According to r2SCAN meta-GGA, orthorhombic Au2Zn3Al (space group Cmcm, orthorhombic) has a field gradient Vzz (Al) of -1.52 ×10²¹ V/m², a field gradient's asymmetry (Al) of 0.27, a quadrupole coupling size (Al) of 5.39 MHz and a highest NQR line (Al) of 1.59 MHz.